Calculated properties

hydroxylated bixbyite Y2O3(111), with 3.1 bridging OH per nm², etch step *Y + *OH + HF(g) + NH3(g) → *Y-F + H2O(g) + NH3(g) (HF turning OH into H2O, with NH3 as the proton's relay), 1.94 nm² surface cell; RPBE//r2SCAN+rVV10 (remark: not checked against measurements); reaction energy ΔE = E(separated products) − E(separated reactants) -0.69 eV
OsSi (Pm-3m), unsupported (110) film with a thickness of 1.87 nm, made, 9 atomic layers thick, [1-10] transport direction, T = 300 K; PBEsol + non-self-consistent spin-orbit coupling on rescaled r2SCAN geometries (remark: not checked against measurements); ballistic conductance per unit width at E − EF = -0.2 eV 12.6 G₀/nm; ballistic conductance per unit width at E − EF = -0.1 eV 11.2 G₀/nm; ballistic conductance per unit width at E − EF = +0.1 eV 7.34 G₀/nm; ballistic conductance per unit width at E − EF = +0.2 eV 7.06 G₀/nm
Cl adatom on the Se side of free-standing monolayer Janus 2H-MoSSe; r2SCAN+rVV10 with spin–orbit coupling (remark: such values missed their lab check); donor level (0/+) above Ev -0.20 eV; donor ionization energy (0/+) 1.79 eV; absolute (+1/0) transition level (vacuum level = 0) -6.01 eV; acceptor ionization energy (-/0) 0.63 eV; acceptor level (-/0) below Ec 0.97 eV; absolute (0/-1) transition level (vacuum level = 0) -5.19 eV
AlP (F-43m) with Se on 1.56% of the P sites (3.8×10²⁰ cm⁻³), periodic array of neutral dopants, at the undoped r2SCAN lattice, no spin-orbit coupling; HSE06 on r2SCAN geometries (remark: not checked against measurements); Fermi energy measured from the bottom of the conduction band for rigid filling of the undoped host bands with as many electrons 0.241 eV; rigid-band DOS at EF of the host at the same n-type carrier concentration 2.6e+21 per eV per cm³